DFT results

According to HSE06 hybrid DFT, Li_Zn in ZnInGaO₄ in R3m (ordered model, q = -1) has a minimum principal value of the onsite force-constant tensor Φii of the lithium atom of 3.8 eV/Å², an on-site force constant of Li along the intermediate principal axis of 4.0 eV/Å² and an on-site spring constant k_max of lithium in the direction of greatest stiffness of 4.0 eV/Å².
According to DFT (PBEsol), Li_Sn in rutile SnO₂ in P4₂/mnm (in the q = -3 charge state) has a minimum principal value of the onsite force-constant tensor Φii of the lithium atom of 2.0 eV/Å², an on-site force constant of Li along the intermediate principal axis of 2.5 eV/Å² and an on-site spring constant k_max of lithium in the direction of greatest stiffness of 3.8 eV/Å².
At the r2SCAN meta-GGA level, Liᵢ in cubic InAs in F4̄3m (in the q = +1 charge state) (remark: the host's gap nearly or wholly closes in this functional) shows a direction-independent on-site spring constant k of lithium of 2.2 eV/Å².
According to r2SCAN meta-GGA, Li_Al in wurtzite AlN in P6₃mc (in the q = -2 charge state) has a minimum principal value of the onsite force-constant tensor Φii of the lithium atom of 5.5 eV/Å², an on-site force constant of Li along the intermediate principal axis of 6.5 eV/Å² and an on-site spring constant k_max of lithium in the direction of greatest stiffness of 6.5 eV/Å².
At the HSE06 hybrid DFT level, Liᵢ in cubic diamond (C) (in the q = +1 charge state) (remark: from a small supercell, whose images affect the defect strongly) shows a direction-independent on-site spring constant k of lithium of 29.9 eV/Å².
According to HSE06 hybrid DFT, Li_Si in 3C-SiC (neutral charge state, spin magnetic moment 3 μB) (remark: from a small supercell, whose images affect the defect strongly) has a minimum principal value of the onsite force-constant tensor Φii of the lithium atom of 5.1 eV/Å², an on-site force constant of Li along the intermediate principal axis of 5.2 eV/Å² and an on-site spring constant k_max of lithium in the direction of greatest stiffness of 5.2 eV/Å².
According to DFT (PBEsol), Liᵢ in zinc-blende InP in F4̄3m (in the q = +1 charge state) has a direction-independent on-site spring constant k of lithium of 2.5 eV/Å².
According to HSE06 hybrid DFT, Li_In in bixbyite In₂O₃ in Ia3̄ (In site with C2 symmetry, charge state -2) (remark: rough, as an atom is too loosely held to be harmonic) has a minimum principal value of the onsite force-constant tensor Φii of the lithium atom of 1.4 eV/Å², an on-site force constant of Li along the intermediate principal axis of 2.2 eV/Å² and an on-site spring constant k_max of lithium in the direction of greatest stiffness of 2.7 eV/Å².
According to DFT (PBEsol), Li on Al's site in zinc-blende AlAs in F-43m (charge -2) has a direction-independent on-site spring constant k of lithium of 4.2 eV/Å².
According to DFT (PBEsol), interstitial Li in wurtzite ZnO in P63mc (charge +1) has a minimum principal value of the onsite force-constant tensor Φii of the lithium atom of 4.1 eV/Å², an on-site force constant of Li along the intermediate principal axis of 6.3 eV/Å² and an on-site spring constant k_max of lithium in the direction of greatest stiffness of 6.4 eV/Å².